[r²SCAN with HSE06's shift] amorphous Ge42Se39Te19 (remark: a learned potential made the glass; this method failed a lab check: Tauc gap, between like materials): computed Tauc gap energy ET = 0.799 eV
[r²SCAN with HSE06's shift] Si0.89Zr0.11O0.9N0.73 glass (remark: a learned potential made the glass): computed Tauc gap energy ET = 3.948 eV, refractive index at a wavelength of 633 nm = 1.837
[r²SCAN with HSE06's shift] Al2O3–SiO2 glass (81.8 mol% Al2O3, 18.2 mol% SiO2) (remark: a learned potential made the glass): computed Tauc gap energy ET = 5.740 eV, refractive index at a wavelength of 633 nm = 1.667
[r²SCAN with HSE06's shift] Ge12Si31Te57 glass (at.%) (remark: a learned potential made the glass; this method failed a lab check: Tauc gap, between like materials): computed Tauc gap energy ET = 1.076 eV
[r²SCAN with HSE06's shift] Bi2O3–BaO–HfO2 glass (36.1 mol% Bi2O3, 42.2 mol% BaO, 21.8 mol% HfO2) (remark: a learned potential made the glass): computed Tauc gap energy ET = 3.299 eV, refractive index at a wavelength of 633 nm = 2.117
[r²SCAN with HSE06's shift] Si14As9Te71S6 glass (at.%) (remark: a learned potential made the glass; this method failed a lab check: Tauc gap, between like materials): computed Tauc gap energy ET = 0.760 eV
[r²SCAN with HSE06's shift] Al2O3–SiO2–B2O3–CaO glass (19.6 mol% Al2O3, 36.5 mol% SiO2, 15.5 mol% B2O3, 28.4 mol% CaO) (remark: a learned potential made the glass): computed Tauc gap energy ET = 6.560 eV, refractive index at a wavelength of 633 nm = 1.571
[r²SCAN with HSE06's shift] Si0.65Al0.23Ca0.12O0.96N0.54 glass (remark: a learned potential made the glass): computed Tauc gap energy ET = 5.348 eV, refractive index at a wavelength of 633 nm = 1.739
[r²SCAN with HSE06's shift] Si0.61Ca0.22B0.17O0.55N0.76 glass (remark: a learned potential made the glass): computed Tauc gap energy ET = 5.029 eV, refractive index at a wavelength of 633 nm = 1.847
[r²SCAN with HSE06's shift] amorphous B58Si42 oxynitride with 7% N (remark: a learned potential made the glass): computed Tauc gap energy ET = 6.333 eV, refractive index at a wavelength of 633 nm = 1.504
[r²SCAN with HSE06's shift] La0.55Si0.23Al0.22O0.82N0.53 glass (remark: a learned potential made the glass): computed Tauc gap energy ET = 3.668 eV, refractive index at a wavelength of 633 nm = 2.117
[r²SCAN with HSE06's shift] Si0.79B0.21O0.74N0.77 glass (remark: a learned potential made the glass): computed Tauc gap energy ET = 4.918 eV, refractive index at a wavelength of 633 nm = 1.776
[r²SCAN with HSE06's shift] Nb2O5–TiO2–La2O3 glass (29 mol% Nb2O5, 55.1 mol% TiO2, 15.9 mol% La2O3) (remark: a learned potential made the glass): computed Tauc gap energy ET = 4.280 eV, refractive index at a wavelength of 633 nm = 2.232
[r²SCAN with HSE06's shift] Zr0.54Si0.46O1.63N0.24 glass (remark: a learned potential made the glass): computed Tauc gap energy ET = 4.378 eV, refractive index at a wavelength of 633 nm = 1.971
[r²SCAN with HSE06's shift] ZrO2–Al2O3–SiO2 glass (81.3 mol% ZrO2, 9.9 mol% Al2O3, 8.8 mol% SiO2) (remark: a learned potential made the glass): computed Tauc gap energy ET = 5.202 eV, refractive index at a wavelength of 633 nm = 2.077
[r²SCAN with HSE06's shift] In2O3–SiO2–SnO2 glass (30.7 mol% In2O3, 39.2 mol% SiO2, 30.1 mol% SnO2) (remark: a learned potential made the glass): computed Tauc gap energy ET = 3.021 eV, refractive index at a wavelength of 633 nm = 1.896
[r²SCAN with HSE06's shift] amorphous Si22Ge20Te58 (remark: a learned potential made the glass; this method failed a lab check: Tauc gap, between like materials): computed Tauc gap energy ET = 0.788 eV
[r²SCAN with HSE06's shift] As29Te56Se15 glass (at.%) (remark: a learned potential made the glass; this method failed a lab check: Tauc gap, between like materials): computed Tauc gap energy ET = 0.734 eV
[r²SCAN with HSE06's shift] amorphous Nb89Ge11 oxide (remark: a learned potential made the glass): computed Tauc gap energy ET = 4.160 eV
[r²SCAN with HSE06's shift] HfO2–Al2O3–La2O3 glass (67.5 mol% HfO2, 16.6 mol% Al2O3, 15.9 mol% La2O3) (remark: a learned potential made the glass): computed Tauc gap energy ET = 5.570 eV, refractive index at a wavelength of 633 nm = 2.001
[r²SCAN with HSE06's shift] amorphous Al60Si40 oxynitride with 27% N (remark: a learned potential made the glass): computed Tauc gap energy ET = 5.280 eV, refractive index at a wavelength of 633 nm = 1.743
[r²SCAN with HSE06's shift] Hf0.44Si0.38Zr0.18O1.26N0.49 glass (remark: a learned potential made the glass): computed Tauc gap energy ET = 4.117 eV, refractive index at a wavelength of 633 nm = 2.091
[r²SCAN with HSE06's shift] HfO2–La2O3–ZrO2 glass (68.3 mol% HfO2, 24.2 mol% La2O3, 7.5 mol% ZrO2) (remark: a learned potential made the glass): computed Tauc gap energy ET = 5.366 eV, refractive index at a wavelength of 633 nm = 2.077
[r²SCAN with HSE06's shift] Hf0.4Zr0.36Al0.24O1.66N0.14 glass (remark: a learned potential made the glass): computed Tauc gap energy ET = 4.145 eV, refractive index at a wavelength of 633 nm = 2.108